Compound	System	Theory	Remark	Φ (with adsorbate) [eV]
clean (100) surface of copper	intact adsorbed SiMe3(NMe2), adsorbed at a surface density of 0.99 × 10¹⁴ per cm²	r2SCAN on r2SCAN+rVV10 geometries	-	3.38
bare Al(111)	intact adsorbed SiMe2(NMe2)2, coverage 0.91 per nm²	r2SCAN on r2SCAN+rVV10 geometries	-	2.69
Mo(110), with half a layer of O in threefold hollows (2×1)	reacted Zr(NEtMe)4 (split into C9H24N3Zr (on Mo and O) and C3H8N (on Mo)), coverage 0.55 per nm²	r2SCAN on r2SCAN+rVV10 geometries	other products may be lower	3.81
TiN(111), with a full layer of NH in the places of the next N	adsorbed product of the step N-TiCl3* + H → N-TiCl2* + HCl (earlier: TiCl4 binds at N-H and loses Cl as HCl), coverage 1.08 per nm²	r2SCAN on r2SCAN+rVV10 geometries	an idealized termination; the product may have lower forms	4.65
clean (111) surface of iridium	intact adsorbed SiH3(NiPr2), adsorbed at a surface density of 0.98 × 10¹⁴ per cm²	r2SCAN on r2SCAN+rVV10 geometries	at best metastable, as a reacted form is lower	5.17
structurally distorted (100)-oriented cubic TaN with a bare surface	intact adsorbed SiF4, adsorbed at a surface density of 0.65 × 10¹⁴ per cm²	r2SCAN on r2SCAN+rVV10 geometries	the thin slab distorts; the surface is metastable, as it has a lower form; partly dissociated, with a bond stretched by over 18%	4.06
bare C54-phase TiSi₂(001)	intact adsorbed MoCl5, adsorbed at a surface density of 0.64 × 10¹⁴ per cm²	r2SCAN on r2SCAN+rVV10 geometries	the thin slab distorts; the surface is metastable, as it has a lower form; at best metastable, as a reacted form is lower	5.13